According to r²SCAN, NbCoSi (Pnma, orthorhombic) has a transport spin polarization (negative if minority spins dominate) of 0.0 %, a lowest Drude plasma frequency in any crystal direction of 1.28 eV, a ħω_p (largest principal component) of 1.83 eV, a bulk resistivity times mean free path, ρ0λ of 46.6 10⁻¹⁶ Ω m², a ρλ along the best axis of 36.0 10⁻¹⁶ Ω m² and a ρ0λ along the worst transport axis of 66.1 10⁻¹⁶ Ω m². At the r²SCAN level, ThPaPt2 (P21/c, monoclinic) shows a transport spin polarization (negative if minority spins dominate) of 0.0 %, a lowest Drude plasma frequency in any crystal direction of 2.38 eV, a ħω_p (largest principal component) of 3.17 eV, a bulk resistivity times mean free path, ρ0λ of 18.6 10⁻¹⁶ Ω m², a ρλ along the best axis of 14.7 10⁻¹⁶ Ω m² and a ρ0λ along the worst transport axis of 24.9 10⁻¹⁶ Ω m².